MACE-MPA-0 (machine-learned potential) predicts that Ni substituting for Au in MnPd9Au2 in P4/mmm (1 in 8) has an energy of substitution of 0.5 eV.

mBEEF predicts that Ir on the Bi site in paraguanajuatite (bismuth selenide) (1 in every 14 substituted) (remark: doubtful: it includes the strain energy of another functional's geometry) has an energy of substitution of 1.2 eV.

r2SCAN+SOC gives the Zn_Al defect (site 2 of 3) in ordered Ga0.4Al0.6P0.2As0.8 in R3m, #160 (substituted fraction x = 1/21) (remark: doubtful: it includes the strain energy of another functional's geometry) an energy of substitution of 1.4 eV.

r2SCAN+D4 gives the Ga_Zn defect (site 3 of 3) in MgCd2Zn3Te6 in Pm, #6 (substituted fraction x = 1/12) (remark: doubtful: it includes the strain energy of another functional's geometry) an energy of substitution of 1.1 eV.

WC predicts that the Au_Pd defect (next to 6 Ag, 2 In and 3 Ni) in PdNiAgIn2 in P3m1, #156 (substituted fraction x = 1/6) (remark: doubtful: it includes the strain energy of another functional's geometry) has an energy of substitution of 0.3 eV.

optB88-vdW gives the Zn_In defect (site 2 of 3) in ordered In0.375Ga0.625N in Cm, #8 (substituted fraction x = 1/6) (remark: doubtful: it includes the strain energy of another functional's geometry) an energy of substitution of 0.9 eV.

HSE06+D3(BJ) gives the Cu_Se defect (site 1 of 3) in hafnium triselenide (HfSe3) in P2_1/m, #11 (substituted fraction x = 1/24) (remark: doubtful) an energy of substitution of 0.8 eV.

DFT-r2SCAN predicts that the Mo_Hf defect in Hf2AlGe4 in P-4m2, #115 (substituted fraction x = 1/8) has an energy of substitution of 1.6 eV.

BEEF-vdW predicts that the Cl_F defect (site 2 of 3) in Pd2F5 in P-1, #2 (substituted fraction x = 1/20) (remark: doubtful: it includes the strain energy of another functional's geometry) has an energy of substitution of 1.3 eV.

BEEF-vdW gives In substituting for Al in LaAg3Al in I4mm (1 in 5) (remark: doubtful: it includes the strain energy of another functional's geometry) an energy of substitution of 0.3 eV.

MACE-MPA-0+D3(BJ) (machine-learned potential) predicts that the Se_S defect in RbAuZnS2 in C2/m, #12 (substituted fraction x = 1/12) has an energy of substitution of 0.3 eV.

PET-MAD-S 1.6 (machine-learned potential) gives the Sn_Y defect in AlB2-type yttrium disilicide (substituted fraction x = 1/8) an energy of substitution of 3.9 eV.

MACE-MPA-0+D3(BJ) (machine-learned potential) predicts that the La_Sr defect in strontium titanate (SrTiO3) in R-3c, #167 (substituted fraction x = 1/8) has an energy of substitution of -1.5 eV.

vdW-DF-cx gives the In_Zn defect (site 2 of 2) in ScZn2BiO6 in R3, #146 (substituted fraction x = 1/8) (remark: doubtful: it includes the strain energy of another functional's geometry) an energy of substitution of -0.4 eV.

DFT-PBEsol predicts that Li substituting for Zn in Mg2ZnBN3 in P63/mmc (1 in 6) has an energy of substitution of 0.3 eV.

DFT-PBEsol gives the Ni_Au defect in Pd2AuIn in P4/mmm, #123 (substituted fraction x = 1/8) an energy of substitution of 0.7 eV.

r2SCAN+D3(BJ) gives Sb substituting for Sn in HfSn3S7Se in R3m (1 in 12) an energy of substitution of 0.9 eV.

rev-vdW-DF2 gives the Cd_Ga defect (site 3 of 6) in Ga6TeSe2S3 in P3m1, #156 (substituted fraction x = 1/18) an energy of substitution of 0.7 eV.

DFT-HSE06 gives Nb substituting for Co in VCo3 in Pm-3m (1 in 24) an energy of substitution of 0.7 eV.

MS0 predicts that the Rh_Ru defect in NaLa2RuO6 in P2_1/c, #14 (substituted fraction x = 1/4) (remark: not the ground state; doubtful: it includes the strain energy of another functional's geometry) has an energy of substitution of 1.5 eV.

DFT-r2SCAN predicts that N substituting for S (site 1 of 2) in Pb5S3Se2 in C2/m (1 in 9) (remark: doubtful: it includes the strain energy of another functional's geometry) has an energy of substitution of 3.9 eV.

PET-OMAD-S (machine-learned potential) predicts that the Cl_S defect (5-fold site) in BaLaAgS3 in Cmcm, #63 (substituted fraction x = 1/18) has an energy of substitution of -0.2 eV.

DFT-PBEsol gives Pb substituting for Sn (site 1 of 3) in Sn3GeSi6 in Cm (1 in 9) an energy of substitution of 0.6 eV.

DFT-r2SCAN gives the Y_Zr defect in zirconium diboride (ZrB2) in P-3m1, #164 (substituted fraction x = 1/18) an energy of substitution of 1.2 eV.